Computed values

Within DFT-HSE06, a sheet of AlGa2Sb3S9 is found to have a theoretical Eg of 1.5 eV.
Within DFT-PBE, WTaSi4 (space group Pmma) is found to have a theoretical Eg of 0.0 eV.
A nanosheet of GaS (gallium(II) sulfide) (in-plane uniaxial ε = +1.6%, ⊥ shortest lattice translation) was studied in DFT-PBE, where its theoretical Eg equals 2.2 eV.
Within HSE06@PBE, TaSbO5 (space group #107) is found to have a theoretical Eg of 3.9 eV.
Within vdW-DF-cx, PtNi2GeSi2 (space group #6) is found to have a theoretical Eg of 0.0 eV.
RuNi3 (space group #59) was studied in DFT-PBEsol, where its theoretical Eg equals 0.0 eV.
Within DFT-r2SCAN, Pb2HfSnO6 (space group #25) is found to have a theoretical Eg of 2.9 eV.
Within DFT-r2SCAN, ordered Ge0.5Si0.5O2 (space group #65) (biaxial ε∥ = +1%, (001) plane) is found to have a theoretical Eg of 3.7 eV.